First-principles data

* BiFeO4 (space group I41md, No. 109): r2SCAN+U mean phonon frequency ⟨ω⟩ for Bi atoms 153 cm-1, mean phonon frequency ⟨ω⟩ for Fe atoms 228 cm-1, mean phonon frequency ⟨ω⟩ for O atoms 412 cm-1
* Ge4TeSe3 (space group R3m, No. 160): r2SCAN+rVV10 average phonon frequency ⟨ω⟩ 116 cm-1, θ_D (from mean phonon frequency) 223 K, maximum phonon gap width Δω_max 0 cm-1, zero-point energy (ZPE) 21.6 meV/atom, heat capacity per unit mass at constant volume and 298 K 0.296 J/g·K
* B2 iron rhodium: r2SCAN mean phonon frequency ⟨ω⟩ for Fe atoms 207 cm-1, mean phonon frequency ⟨ω⟩ for Rh atoms 155 cm-1
* ZnZrNb2O8 (space group P2, No. 3): r2SCAN mean phonon frequency ⟨ω⟩ for Zn atoms 152 cm-1, mean phonon frequency ⟨ω⟩ for Zr atoms 206 cm-1, mean phonon frequency ⟨ω⟩ for Nb atoms 249 cm-1, mean phonon frequency ⟨ω⟩ for O atoms 436 cm-1
* Ag3SbS4 (space group Pmn21, No. 31): r2SCAN mean phonon frequency ⟨ω⟩ for Ag atoms 65 cm-1, mean phonon frequency ⟨ω⟩ for Sb atoms 151 cm-1, mean phonon frequency ⟨ω⟩ for S atoms 231 cm-1
* BaBr2·2H2O (space group C2/c): r2SCAN mean phonon frequency ⟨ω⟩ for Ba atoms 79 cm-1, mean phonon frequency ⟨ω⟩ for O atoms 377 cm-1, mean phonon frequency ⟨ω⟩ for H atoms 1648 cm-1, mean phonon frequency ⟨ω⟩ for Br atoms 82 cm-1
* LaCoAl4 (space group Pmma): r2SCAN mean phonon frequency ⟨ω⟩ for La atoms 109 cm-1, mean phonon frequency ⟨ω⟩ for Co atoms 205 cm-1, mean phonon frequency ⟨ω⟩ for Al atoms 265 cm-1
* AgZn2GaTe4 (space group I-42m): r2SCAN+rVV10 mean phonon frequency ⟨ω⟩ for Ag atoms 86 cm-1, mean phonon frequency ⟨ω⟩ for Zn atoms 135 cm-1, mean phonon frequency ⟨ω⟩ for Ga atoms 165 cm-1, mean phonon frequency ⟨ω⟩ for Te atoms 116 cm-1